B2GP-PLYP-D3(BJ)//ωB97X-D3(BJ) gives the gas-phase dissociative ionization e⁻ + SnH2(NH2)2 → SnH(NH2)2⁺ + H + 2 e⁻ (remark: not checked against measurements) a 0 K thermochemical threshold energy of 9.56 eV. ωB97M-V//ωB97X-D3(BJ) gives the gas-phase dissociative ionization e⁻ + AgCl(N2) → AgCl⁺ + N2 + 2 e⁻ (remark: not checked against measurements) a 0 K thermochemical threshold energy of 10.30 eV. r2SCAN-D4//ωB97X-D3(BJ) gives the gas-phase ion-pair formation e⁻ + ZnEt(iPr) → ZnEt⁻ + iPr⁺ + e⁻ (remark: not checked against measurements) a 0 K thermochemical threshold energy of 9.07 eV. PBE0-D3(BJ)//ωB97X-D3(BJ) predicts that the gas-phase dissociative electron attachment e⁻ + SnHEt3 → SnEt3⁻ + H (remark: not checked against measurements) has a 0 K thermochemical threshold energy of 1.57 eV.